Formula, Space group, Theory, Result
Ca2EuSbO6, "R3, #146", r²SCAN, mass per unit volume 5.40 g/cm³; ΔE vs. competing phases 25 meV/atom; crystal binding energy relative to isolated atoms 5.32 eV/atom
HgBF4, "P3m1, #156", r²SCAN, mass per unit volume 5.85 g/cm³; crystal binding energy relative to isolated atoms 4.19 eV/atom
Pt2SnSi, "P2_1/m, #11", r²SCAN, mass per unit volume 12.59 g/cm³; ΔE vs. competing phases 50 meV/atom; crystal binding energy relative to isolated atoms 5.42 eV/atom; D(E_F) 0.34 per eV per atom
LiCa3TaN4, "P-1, #2", GGA-PBE, mass per unit volume 4.33 g/cm³; crystal binding energy relative to isolated atoms 5.13 eV/atom